Computed values

Q: What does r2SCAN-L give for tetragonal BaSr2AlO (P4/mmm) (remark: doubtful: it includes the strain energy of another functional's geometry)?
A: The mixing energy relative to Ba3AlO and Sr3AlO in the Pm-3m structure is 14.99 meV atom⁻¹.